DFT results

Within MACE-MPA-0 (machine-learned potential), Cr3Ni12Zn (space group P4/mmm) is found to have a formation energy of -0.1 eV/atom.

Within DFT-r2SCAN, a neutral In vacancy in ScIn2Hf4N7 (space group C2/m) (28-atom cell) is found to have a mean outward shift of the defect site's first shell of neighbours of 0.127 Å and a largest shift of a host atom of 0.151 Å.

Within DFT-PBEsol, Cl_{Se} (site 4 of 6) in a sheet of PdSe6WZr (1 of 18 replaced) (remark: doubtful) is found to have a work function of 5.2 eV.

Within HSE03, Pd4RuSc5 (space group P4/mmm) is found to have a density of states within about 0.2 eV of the Fermi level of 0.442 states/eV per atom.

A (11-20)-oriented surface of BInP2 (space group R3m) (d_slab = 5.4 Å) was studied in DFT-r2SCAN, where its work function equals 4.8 eV.

The (100) surface of Pt5Cu2Ga (space group Pbam) (8.1 Å film) was studied in HISS, where its work function equals 5.1 eV.

Al10NiPtTi2 (space group I4/mmm) was studied in DFT-HSE06, where its formation energy equals -0.5 eV/atom.

Within DFT-PBEsol, a neutral Al-on-Sn antisite (site 3 of 3) in Sr2Ag3AlSn4 (space group P-4m2) (30-atom cell, from the pure elements) is found to have a formation energy of 0.4 eV.